## stannite CZGeS in I4̄2m, uniaxial strain ∥ [001]: +2%
DFT (PBEsol) results
volume: 18.4 Å³ per atom

## Cs2NaFeClF5 in I4mm
mBJ results
largest spin moment on one atom: 4.237 μB

## Mg2 S7 Zn5 in R3m
r2SCAN meta-GGA results
formation energy: -1.18 eV per atom

## F6 Ga1 Li1 Na2 in Fm3̄m
DFT (PBEsol) results
Poisson's ratio (Hill average): 0.265
longitudinal speed of sound in a polycrystal: 5.418 km/s
transverse speed of sound in a polycrystal: 3.066 km/s
elastic Debye temperature: 451.3 K